Compound	Symmetry	Theory	Remark	Density of states within about 0.2 eV of the Fermi level [states/eV per atom]
WCo3In2	P4/mmm	AM05	-	0.910
SrPb2SnO	P4/mmm	DFT-HSE06	doubtful	0.181